formula	space group	case	method	remark	result
titanium tin oxide (TiSnO$_{4}$)	Cm	F on the O site (F$_{O}$), Wyckoff position 2a (0.12, 0, 0.78)	r2SCAN with HSE06 band edges	further charges may be stable	E(+/0) - E$_{VBM}$ 3.12 eV; E$_{CBM}$ - E(+/0) 0.56 eV
Sr$_{6}$SeS$_{5}$	C2/m	La on the Sr site (La$_{Sr}$), 4i site at (0.25, 0, 0.75), under the growth conditions most favorable for the defect	r2SCAN+rVV10 with HSE06 band edges	-	formation energy E$_{f}$ of the defect with charge +1 for a Fermi level at the top of the valence band -2.62 eV; formation energy E$_{f}$ of the defect with charge 0 for a Fermi level at the top of the valence band 0.68 eV
wurtzite gallium nitride	-	complex of Li on the Ga site and P on the N site (Li$_{Ga}$–P$_{N}$)	hybrid DFT (HSE06)	Li_Ga–P_N can rearrange into a lower defect	E(-/2-) - E$_{VBM}$ 1.94 eV; E$_{CBM}$ - E(-/2-) 1.26 eV
BaGa$_{2}$Ge$_{2}$O$_{8}$	P2$_{1}$/c	Si on the Ga site (Si$_{Ga}$), Wyckoff 4e, fractional coordinates (0.07, 0.69, 0.06), defect formation energy minimized over allowed chemical potentials	r2SCAN with HSE06 band edges	-	formation energy E$_{f}$ of the defect with charge +1 for a Fermi level at the top of the valence band -3.44 eV; formation energy E$_{f}$ of the defect with charge -1 for a Fermi level at the top of the valence band 6.28 eV
nickel palladium silicide (NiPd$_{3}$Si$_{4}$)	P2$_{1}$/m	(100) face, outermost layer half a layer of Si, subsurface Si, Si and Ni$_{2}$Pd$_{2}$ and, on the other side, outermost layer half a layer of Si, subsurface Si and 4 Pd	DFT (r2SCAN)	-	avg. surface energy γ$_{s}$ 1.76 J/m^2; mean direction-averaged surface stress (tensile positive) 2.1 N/m
SrO$_{2}$ (strontium peroxide)	C2/c	F on the O site (F$_{O}$)	r2SCAN with HSE06 band edges	-	spectral width of the emission at T = 300 K (e⁻ capture, initial q = 0) 0.69 eV
B2 RhGa(111)	Pm$\bar{3}$m	outermost layer half a layer of Ga, subsurface Rh	DFT (r2SCAN)	-	γ$_{surf}$ 1.6 J/m^2
Ca$_{3}$SbBO$_{3}$	P6$_{3}$/mmc	F on the O site (F$_{O}$), in the growth limit that most favours this defect	r2SCAN with HSE06 band edges	further charges may be stable	formation energy with the Fermi level at midgap 1.68 eV